Computed values

Crystal  Theory  Shortest bond from adsorbate Al to surface Al [Å]  Shortest bond from adsorbate Cl to surface Al [Å]  Longest Al-Cl bond length within the adsorbate [Å]
AlCl3 adsorbed on Al-terminated NiAl(100)  rev-vdW-DF2  2.52  2.35  2.37